yttrium scandium indium nitride Y₂Sc₂InN₅ [Cm]; LAK (remark: doubtful: it includes the strain energy of another functional's geometry); formation energy -1.52 eV/atom